Simulation summary

When a C–Zn defect pair (C_O–Zn_Al) in corundum (Al2O3) (charge -1, spin 1, about C1 symmetry, nucleus: Zn with 4 O at 1.95 to 2.16 Å and 1 C at 2.14 Å, part of the defect, 2.14 Å from the atom with the most spin) is calculated with PBEsol on HSE06 geometries (remark: the isotropic part lacks core polarization), the ⁶⁷Zn isotropic hyperfine interaction A_iso is 35.3 MHz and the Zn-67 anisotropic HFCC A_dip (A∥ = A_iso + 2A_dip) is 5.59 MHz.